Calculated properties

gaseous Mo(CO)2(N2), name: dicarbonyl(dinitrogen)molybdenum by ωB97X-D3(BJ) -> ZPE 0.686 eV, lowest normal-mode frequency (harmonic) 88 cm^-1, highest normal-mode frequency (harmonic) 2311 cm^-1